First-principles data

Task: estimate the r2SCAN meta-GGA result for antipolar Pbca-Hf0.5Zr0.5O2 with 6.25% of the host cations replaced by gadolinium and 1.56% of the oxygen sites left vacant to compensate (+3% biaxial strain relative to the polar phase's (001) plane, lowest-energy orientation for this phase, one Hf15Zr15Gd2O63 SQS cell) (remark: not checked against measurements).
Answer: shortest edge of the pseudocubic cell 4.931 Å, middle edge of the pseudocubic cell 5.222 Å and longest edge of the pseudocubic cell 5.443 Å

Task: estimate the DFT (PBEsol) result for HfO2 in the tetragonal P42/nmc structure with Ba replacing 3.12% of the cations, charge-balanced by vacancies on 1.56% of the O sites (fully relaxed, single Hf31BaO63 SQS) (remark: not checked against measurements; the tetragonal cell is distorted, and is tetragonal only on average).
Answer: shortest edge of the pseudocubic cell 5.088 Å, middle edge of the pseudocubic cell 5.099 Å and longest edge of the pseudocubic cell 5.125 Å

Task: estimate the DFT-LDA result for the P21/c monoclinic phase of Hf0.5Zr0.5O2 with Ge dopants occupying 6.25% of cation sites (+3% biaxial strain relative to the polar phase's (001) plane, lowest-energy orientation for this phase, one Hf15Zr15Ge2O64 SQS cell) (remark: not checked against measurements).
Answer: shortest edge of the pseudocubic cell 5.017 Å, middle edge of the pseudocubic cell 5.126 Å and longest edge of the pseudocubic cell 5.371 Å

Task: estimate the DFT-LDA result for Hf0.5Zr0.5O2 in the monoclinic P21/c phase with cation-site fractions of 3.12% La and 3.12% Al and a compensating O-site vacancy fraction of 1.56% (fully relaxed, single Hf15Zr15LaAlO63 SQS) (remark: not checked against measurements).
Answer: shortest edge of the pseudocubic cell 5.072 Å, middle edge of the pseudocubic cell 5.147 Å and longest edge of the pseudocubic cell 5.242 Å

Task: estimate the DFT (PBEsol) result for ZrO2 in the tetragonal P42/nmc structure with Mg replacing 3.12% of the cations, charge-balanced by vacancies on 1.56% of the O sites (0% biaxial strain relative to the polar phase's (001) plane, lowest-energy orientation for this phase, one Zr31MgO63 SQS cell) (remark: not checked against measurements).
Answer: shortest edge of the pseudocubic cell 5.049 Å, middle edge of the pseudocubic cell 5.062 Å and longest edge of the pseudocubic cell 5.248 Å

Q: What does DFT-LDA give for antipolar Pbca-Hf0.5Zr0.5O2 with 9.38% of the host cations replaced by beryllium and 4.69% of the oxygen sites left vacant to compensate (fully relaxed, single Zr15Hf14Be3O61 SQS) (remark: not checked against measurements)?
A: The shortest edge of the pseudocubic cell is 4.997 Å, the middle edge of the pseudocubic cell is 5.021 Å and the longest edge of the pseudocubic cell is 5.152 Å.

Q: What does HSE06 hybrid DFT give for HfO2 in the tetragonal P42/nmc structure with Dy replacing 6.25% of the cations, charge-balanced by vacancies on 1.56% of the O sites (fully relaxed, single Hf30Dy2O63 SQS) (remark: not checked against measurements; the tetragonal cell is distorted, and is tetragonal only on average)?
A: The shortest edge of the pseudocubic cell is 5.083 Å, the middle edge of the pseudocubic cell is 5.103 Å and the longest edge of the pseudocubic cell is 5.183 Å.

Task: estimate the r2SCAN+rVV10 result for Ge:ZrO2 (monoclinic P21/c, 12.5% cation substitution, dopants clustered on adjacent sites) (Zr28Ge4O64 supercell, cell shape and volume relaxed to zero stress) (remark: not checked against measurements; the monoclinic phase is strongly distorted).
Answer: shortest edge of the pseudocubic cell 5.072 Å, middle edge of the pseudocubic cell 5.108 Å and longest edge of the pseudocubic cell 5.367 Å